Computed values

amorphous Al₂O₃ with a surface OH density of 7.2 nm⁻², surface Al atom (bonded to 5 O, and to N of the adsorbate; 1.8 Å below the adsorbate-free surface's top heavy atom) beside intact adsorbed HNEt2, surface coverage 0.90 nm⁻²; PBEsol ΔSCF on r2SCAN+rVV10 geometries (remark: one small patch, and a learned potential made the glass; the surface is metastable, as it has a lower form; its calibration, in a metal, may not carry over); core-level Al 2p3/2 binding energy (from the vacuum level of the adsorbate-free surface, calibrated to one measured line): 79.49 eV
Mo (Im-3m), Ti-H pair (Ti on Mo's site and interstitial H), 108-site supercell; RPBE on rescaled r2SCAN geometries (remark: not checked against measurements; only an order of magnitude, with no vibrational entropy); log10 of the equilibrium pairing constant (the pairs' concentration over the product of the lone atoms', all per host atom, in dilute solution at 100 °C): 3.5; log10 of the equilibrium pairing constant (the pairs' concentration over the product of the lone atoms', all per host atom, in dilute solution at 400 °C): 2.3
reaction Ni(CH2CHCH2)(Cp)* → Ni(cyclo[CCHCHCHCH])(CH2CHCH2)* + H* on Al/Ni-terminated NiAl(110) precovered with 0.6 Ni(Cp) per nm², slab cell with a surface area of 1.64 nm²; r2SCAN+rVV10//rev-vdW-DF2 (remark: the same calculation in rev-vdW-DF2 missed its lab check on clean surfaces' barriers; DFT didn't follow the whole path; the clean surface's cell may differ in width); energy of the transition state less that on the clean surface, both relative to the gas: 0.00 eV
hcp Ru (10-10) facet carrying one Ti adatom per cell, slab cut with the second layer 0.78 Å beneath the top one, 92 Å² in-plane cell; r2SCAN + Boltzmann transport (remark: this method missed its lab check); diffuseness 1 - p of electron scattering (share of drift momentum lost, 0 if specular): 0.703; added resistivity times thickness per surface of a thick film (averaged over current directions): 4.76 μΩ cm nm; added resistivity times thickness per surface of a thick film (current along [1-210]): 6.06 μΩ cm nm; added resistivity times thickness per surface of a thick film (current along [0001]): 3.44 μΩ cm nm; diffuse-scattering cross-section per defect: 23.0 Å²; rise in resistivity times thickness over the clean surface's, scaled to one defect per nm²: 1.55 μΩ cm nm
short-circuited Mo(110)/Pca2_1-Hf₀.₅Zr₀.₅O₂(001)/Mo(110) heterostructure, 8 cation planes thick, ordered alloy, bcc Mo strained to fit the film, abrupt single-domain model, polarization counted from cubic fluorite, with 1/2 N added for each outermost cation at its top interface, at the top electrode; TASK on r2SCAN+rVV10 geometries (remark: the same calculation in r2SCAN+rVV10 missed its lab check; includes any change in the interface's bonding); change in the electron barrier on polarization switching (pointing away from the electrode minus toward it): -0.08 eV
gas-phase reaction NBr3 → NBr2 + Br; CCSD(T)//PBE0-D3(BJ) (remark: not checked against measurements); bond dissociation enthalpy at 298 K: 117.1 kJ/mol
the gas-phase dissociation FeCpMe(CO) → FeCp(CO) + CH3; B2GP-PLYP-D3(BJ)//ωB97X-D3(BJ) (remark: not checked against measurements; spin-contaminated); bond dissociation energy at 0 K: 2.21 eV
InGaZnO₄ with an amorphous structure, O atom (bonded to 1 In, 1 Ga and 1 Zn; 3.66 Å from the defect) (the lower in coupling of 2 such) at interstitial H (charge +1; as a hydroxyl; nearest metals Ga at 2.5 Å, Zn at 2.5 Å, Zn at 2.7 Å, Ga at 2.7 Å and Ga at 2.8 Å); DFT (r2SCAN) (remark: such values missed their lab check; a learned potential made the glass; includes a lasting rearrangement of the glass); quadrupole coupling C_Q of ¹⁷O: 5.18 MHz; field-gradient asymmetry η: 0.73
the reaction H2* + Cl* → HCl* + H* on Ir(111) precovered with 5.8 I per nm², 1.03 nm² cell; optB88-vdW//rev-vdW-DF2 (remark: not checked against measurements; an adsorbed state may be short-lived; only a state on top of the layer, and a chemisorbed one may have been missed); reaction energy (each species adsorbed separately): 0.03 eV
AlN(0001) with 75% of the surface Al atoms bearing NH₂ and 25% bearing NH₃, reaction N-H* + Ru(C6H6)(chd) → N-Ru(chd)(C6H6·H)* (Ru(C6H6)(chd) = (benzene)(1,3-cyclohexadiene)ruthenium), supercell area 1.00 nm², p_gas = 10 Pa; transition-state theory on HSE06-D3(BJ)//r2SCAN+rVV10 (remark: r2SCAN+rVV10 missed its lab check on sticking probabilities; a higher saddle may lie on the way; a lower path may exist; the polar slab has an unscreened field; with estimated vibrations); log10 of the rate constant of the reaction from the adsorbed state in s⁻¹ (250 °C): -21.6
CuAl₂ (I4/mcm, no. 140), vacancy-mediated migration of ruthenium, replacing aluminum, with an aluminum-site vacancy as its partner; PBEsol on r2SCAN geometries (remark: not checked against measurements; a lower resting form in this method isn't counted; an upper bound; activation energies built on it missed their lab check); migration barrier (in all three dimensions): 1.10 eV; top of the highest hop in which the guest moves (above the lowest guest-vacancy pair): 1.00 eV
a free-standing (001) film of 6 cation layers cut from anatase (I41/amd) TiO2, at +2% biaxial strain, bare; r2SCAN+rVV10 (remark: the same calculation in HSE06 missed its lab check; the k-mesh can miss a band edge); ionisation energy (from the bulk band edge, mean of both faces): 7.07 eV
CHOH_ads → HCO_ads + H_ads on silicon-terminated Mo₃Si(110); r2SCAN+rVV10//rev-vdW-DF2 (remark: the same calculation in rev-vdW-DF2 missed its lab check); activation barrier from the adsorbed reactant: 0.74 eV
(111)-stacked superlattice of perovskite-structured SrTiO₃ and CaTiO₃, P21 phase, stress-free 1/3 cation-layer sequence, a ≤ b ≤ c along the pseudocubic axes; PBEsol on r2SCAN+rVV10 geometries (remark: this method missed its lab check); optical permittivity along a: 6.29; optical permittivity along b: 6.25; optical permittivity along c: 6.25
amorphous InGaZnO_x (In/Ga/Zn molar ratio 2/1/1), O atom (bonded to 2 In and 2 Zn at 1.96 to 2.22 Å), defect-free, melt-quenched sample 1; r2SCAN with semicore states (remark: such values missed their lab check; a learned potential made the glass); quadrupole coupling C_Q of ¹⁷O: -3.06 MHz
Si(100)-(2×1), with one NH2 and one H on each dimer, and every NH2 on the same side of the row, etch step (*Si)2(*SiH)Si(NH2) + HF(g) → (*Si)(*SiH)SiF(NH2) + *SiH (HF breaking the Si-Si back bond), 1.18 nm² cell; HSE06-D3(BJ)//r2SCAN+rVV10 (remark: its k-points omit Γ, so the gap may be too wide; the product has a lower form); calculated gap of the thin slab with its surface states (with the products adsorbed): 2.11 eV
alpha-cristobalite SiO₂ (101) surface bearing 4.9 F per square nanometre, ligand transfer F* + SiCl4 → Cl* + SiFCl3, which hands Cl to a top Si atom (originally bonded to 3 O and 1 F), 1.63 nm² slab cell; rev-vdW-DF2//r2SCAN+rVV10 (remark: r2SCAN+rVV10 missed its lab check on barriers); activation barrier (from the adsorbed state): 2.03 eV; transition-state energy (relative to the separated reactants): 1.74 eV; reverse barrier (from the adsorbed products): 2.05 eV; overall barrier (largest rise from any state to a later one, desorption included): 2.03 eV
TiSi(210) surface reaction SiI₃* → SiI₂* + I* (Si-terminated slab, cell edges b < c < a); harmonic transition-state theory on RPBE//rev-vdW-DF2 (remark: an adsorbate has partly split; further bonds break past the saddle); log10 of the forward rate constant in s⁻¹ (200 °C): 11.7; log10 of the forward rate constant in s⁻¹ (300 °C): 11.8; log10 of the forward rate constant in s⁻¹ (400 °C): 11.8
third transition state in the aqueous cleavage of the Si-O bond of Si(CH2NH2)(OH)2-OSiH3 (a cluster model of a low-k film or a silane's monolayer) by water (helped by H3PO4), 3 further explicit waters, etchant at 1 mol/L, associative path; at this point: Si-O breaks and H transfer; B3LYP-D4/C-PCM; Si-O distance (bond to the leaving group): 1.877 Å; magnitude of the imaginary frequency: 596 cm-1
gaseous ZnEtI, name: ethyliodozinc; ωB97M-V//ωB97X-D3(BJ) (remark: not checked against measurements); adiabatic ionization energy: 9.12 eV; adiabatic electron affinity: 0.43 eV
SiCl₂ on Si-terminated Mo₅Si₃(110); rev-vdW-DF2 (remark: this method missed its lab check on binding energies); harmonic free energy of adsorption at 10 Pa (200 °C): -1.26 eV; harmonic free energy of adsorption at 10 Pa (300 °C): -1.00 eV; harmonic free energy of adsorption at 10 Pa (400 °C): -0.75 eV
bond-breaking step that turns adsorbed CHNH₂ into adsorbed CHNH plus hydrogen adatom on Al/Co-terminated CoAl(110); RPBE//rev-vdW-DF2 (remark: not checked against measurements); reaction energy (each species adsorbed separately): -0.85 eV
gaseous 2,2,2-trifluoroethanol (CF3CH2OH), O atom (bonded to H and C), isolated gas-phase molecule; PBEsol ΔSCF on r2SCAN+rVV10 geometries; core-level O 1s binding energy (from the vacuum level, calibrated to one measured line): 539.89 eV; core-level O 1s binding-energy shift (relative to O bonded to 2 H in gaseous H2O): -0.01 eV
RuCl₄(a) + Al(a) → RuCl₃(a) + AlCl(a) on RuAl(100) (Al-terminated); r2SCAN+rVV10//rev-vdW-DF2 (remark: the same calculation in rev-vdW-DF2 missed its lab check; the saddle is only one stage's, and another may be higher; DFT didn't follow the whole path); activation barrier from the separately adsorbed reactants: 0.53 eV